DFT results

w-Al0.75Sc0.25N:La with La at 4.17% of cation sites, stress-free, Al34Sc12La2N48 SQS supercell, one configuration, monodomain | r2SCAN+rVV10 (remark: this method missed its lab check) | d33 13.2 pm/V | d31 -5.2 pm/V | d15 -4.0 pm/V | thin-film piezoelectric coefficient d33,f along c, substrate-clamped 8.14 pm/V
gas-phase ion-pair formation e⁻ + MoCl4(NMe2) → MoCl3(NMe2)⁺ + Cl⁻ + e⁻ | PBE0-D3(BJ)//ωB97X-D3(BJ) (remark: not checked against measurements) | 0 K thermochemical threshold energy 6.25 eV
bridged organosilica glass (SiCOH) with 25% CH2 and 75% O bridges (simulated as Si32C16O48H32), one Xe atom, at the bottleneck of one simulation cell, in a ring of 8 Si, 1 C and 7 O atoms, centered 1.81 Å from the nearest atom of the unperturbed glass, shortest contact Xe–H 2.71 Å | PBE0-D3(BJ) on r2SCAN+rVV10 geometries (remark: not checked against measurements; the glass is a bond-switching model) | permeation barrier (highest point on the lowest-barrier path through the glass, relative to the free gas) 1.08 eV | energy barrier for diffusion along the easiest path through the glass (highest point minus lowest-energy site) 1.47 eV
silicon, V_Si, minimum-energy configuration at every charge state | HSE06 | one third of the trace of the isotropic elastic dipole tensor, Tr(P)/3, in the +2 charge state with the Fermi energy at the valence-band edge (positive if the defect expands the lattice) -2.1 eV
O dopant in an interstitial position at the Σ5 [001](310) symmetric tilt grain boundary in RhAl of CsCl type, solute coverage of one atom per 0.84 nm² | r2SCAN (remark: not checked against measurements) | segregation energy at the most stable site, relative to an interstitial site in bulk RhAl (negative = favourable) -3.00 eV
fcc Au Σ3 (11-1)/(-1-15) [1-10] asymmetric tilt grain boundary | RPBE (remark: not checked against measurements; a lower structure may exist) | interfacial work of separation 0.94 J/m2
copper dialuminide in I4/mcm, tetragonal, I_i, alternative low-energy site, I kicks out a host Al atom and occupies its site, coordinated by 4 Cu and 12 Al, 0.18 Å from the nearest ideal Al position, with host Al displaced off-lattice | r2SCAN | lowest of the three local vibrational mode energies of I (host atoms fixed) 11 meV | energy quantum of the second-highest of the three localised iodine vibrations with the host held fixed 13 meV | highest vibrational mode energy ħω of I (host atoms fixed) 13 meV
reaction MoO2(acac)* → MoO(acac)* + O* on Mo(111), acac: acetylacetonate | harmonic transition-state theory on RPBE//rev-vdW-DF2 | 200 °C forward rate constant, log10(k/s⁻¹) 5.9 | 300 °C forward rate constant, log10(k/s⁻¹) 7.1 | 400 °C forward rate constant, log10(k/s⁻¹) 8.0 | log10 of the backward rate constant in site⁻¹ s⁻¹ at 300 °C and unit coverages 6.6
Al at the Σ11 STGB (boundary plane (113), tilt axis [1-10]) in fcc Ir, dopant on Ir site, 1.17 dopant atoms/nm² | r2SCAN | minimum Al-Ir distance 2.52 Å | Bader partial charge on the Al solute 2.29 e | increase in normal expansion over the pure, solute-free grain boundary -0.01 Å
Al in Fm-3m, cleavage through a sheet of Au on Al sites in the (111) plane, 3.63 Au per nm² or 1 per 4 primitive cells of the plane, neutral cell, cut between atomic planes 2.30 Å apart | r2SCAN+rVV10 on r2SCAN geometries (remark: the same calculation in r2SCAN missed its lab check) | change in relaxed cleavage energy per gold atom (energy of segregation from the crystal to the cleaved surface, negative means embrittlement) -0.22 eV | relative change in relaxed work of separation with respect to the pure crystal -5.9 %
CuAl in C2/m, monoclinic, Ni_Cu, Cu site, Wyckoff position 4i, nearest neighbor Al at 2.38 Å, β = 125° | r2SCAN | relaxation volume V_rel calculated with a supercell of 240 lattice sites -2.2 Å3 | shortest defect–Al distance 2.33 Å | Bader charge of the Ni defect atom -2.46 e
cubic BAs in F-43m, vacancy of B, net spin 2 μB at charge -1 and 1 μB at charge -2 | HISS (remark: the spin is unsure; this method missed its lab check) | (−/2−) thermodynamic transition level above the valence band edge 1.34 eV | (−/2−) thermodynamic transition level below the conduction band edge 0.81 eV
2×1-reconstructed (100) face of germanium with one hydrogen atom chemisorbed on every dimer atom, band of the antisymmetric deformation of CH3 bonded to N (mixed with the antisymmetric deformation of CH3 bonded to C; scissor of CH2 bonded to C and N; the higher in wavenumber of 2 such; 4 modes per cell) at the reacting site after the step Ge-H* + Hf(NEtMe)4 → Ge-Hf(NEtMe)3* + HNEtMe, computational cell 1.3 nm² in area | r2SCAN+rVV10 (remark: not checked against measurements; this method's intensities are noisy on Si and Ge, and weak ones by twofold or more; the product may have lower forms) | integrated IR absorption intensity per cell, polarised along the surface normal 8.8 km/mol
amorphous Ta2O5 film surface with an areal OH density of 4.7/nm², H2 adsorbed on a full inhibitor layer of bis(dimethylamino)dimethylsilane (bound by SiMe2(NMe2)2 + H* → SiC4H12N* + C2H7N; 3.1 per nm²), 1.27 nm² of surface per supercell | ωB97M-V//r2SCAN+rVV10 (remark: r2SCAN+rVV10 missed its lab check on layers' densities and losses; one patch of a glass that a learned potential made; the slab has a lower form) | molecular adsorption energy (negative if bound) -0.04 eV
two-atom system of uncharged Fe and Rh in free space, head-on approach along the lowest potential curve found, at the stated c.m. energy | scalar-relativistic Hartree-Fock (remark: not checked against measurements) | minimum approach distance at an energy of 3 eV 1.902 Å | minimum approach distance at an energy of 10 eV 1.595 Å | minimum approach distance at an energy of 30 eV 1.307 Å | minimum approach distance at an energy of 100 eV 1.026 Å | minimum approach distance at an energy of 300 eV 0.806 Å | minimum approach distance at an energy of 1000 eV 0.602 Å
freestanding (001)-oriented HfO2 thin film 6 cation layers thick, cut from the ferroelectric orthorhombic Pca2_1 phase, P ∥ c, F⁻(ads) on the P+ face and H⁺(ads) on the P− face, 1 of each per 26 Å² cell | PBEsol on r2SCAN+rVV10 geometries (remark: not checked against measurements) | γ_surf (mean of both faces, relative to the crystal and free HF at 0 K) 1.21 J/m2 | E_rel w.r.t. monoclinic P21/c bulk and HF(g) at 0 K 389.8 meV per cation | bulk energy of the parent phase with respect to monoclinic P21/c bulk 60.0 meV per cation
Ag at the Cu(111)/C-terminated 3C-SiC(-1-1-1) coincidence interface, 1 solute per 0.72 nm², 13:9 surface unit cell match, twist angle 13.9°, SiC strain -1.4% and -1.4% | r2SCAN (remark: not checked against measurements; an idealized interface, with no sites tried inside the SiC) | solute free-surface segregation energy, Cu fracture surface vs bulk Cu substitutional site (negative if favourable) -0.58 eV
Ga-Zn-O in the amorphous phase (Ga:Zn at. ratio 1:2), O atom (bonded to 1 Ga and 3 Zn at 1.87 to 2.16 Å), sample 1, generated by quenching, no defect introduced | r2SCAN (remark: such values missed their lab check; a learned potential made the glass) | C_Q (e²qQ/h) of ¹⁷O 3.31 MHz | asymmetry parameter of the nuclear quadrupole interaction 0.62
gas-phase reaction V(NMe2)4 + NH3 → V(NH2)(NMe2)3 + HNMe2 | PBE0-D3(BJ) | modulus of the imaginary harmonic frequency of the transition structure 1151 1/cm | breaking N-H bond length in the transition state 1.320 Å | breaking V-N bond length in the transition state 2.091 Å | r‡(N···H), forming 1.237 Å | r‡(V···N), forming 2.188 Å
gas-phase reaction ZrCl2(OH)2 → ZrCl(OH)2 + Cl | a collision-limit estimate on ωB97M-V//PBE0-D3(BJ) (remark: not checked against measurements) | log₁₀ of the upper-bound high-pressure-limit rate coefficient in s⁻¹ at 200 °C -37.5 | log₁₀ of the upper-bound high-pressure-limit rate coefficient in s⁻¹ at 300 °C -28.1 | log₁₀ of the upper-bound high-pressure-limit rate coefficient in s⁻¹ at 400 °C -21.5
slab of AlN(10-10) with one OH adsorbed at each top-layer Al site and one H at each top-layer N site, etch step *Al + *OH + HF(g) → *Al-F + H2O(g) (HF turning OH into H2O), simulation box with 0.93 nm² in-plane area | r2SCAN+rVV10 (remark: the surface is metastable, as it has a lower form) | ZPE correction to Ea (adsorbed state → TS) -0.04 eV | change in zero-point energy from the separated reactants to the transition state 0.06 eV | ZPE correction to E_ads (before reaction) 0.1 eV | ΔZPE of reaction (isolated reactants to isolated products) 0.01 eV
gaseous Hacac⁻, doublet, anion of: acetylacetone (enol) | ωB97X-D3(BJ) (remark: more diffuse functions might bind the anion more; the ion is at best metastable) | shortest C–H bond length 1.096 Å | r_max(C–H) 1.110 Å | shortest C–C bond distance 1.405 Å | d_max(C–C bond) 1.516 Å | shortest C–O bond length 1.309 Å | r_max(C–O) 1.377 Å
TiSi2 in Fddd, interstitial H, most stable site, H next to 2 Si and 2 Ti | r2SCAN (remark: rough, from a coarse k-mesh) | V_rel 2.0 Å3
La-substituted GaN in the layered hexagonal phase, kept flat, with La at 33.3% cation-site occupancy, on a wurtzite-phase (0001) template at +3% epitaxial strain, single quasirandom Ga32La16N48 supercell | r2SCAN+rVV10 | average Bader charge of Ga 1.57 e | average Bader charge of La 1.85 e | average Bader charge of N -1.67 e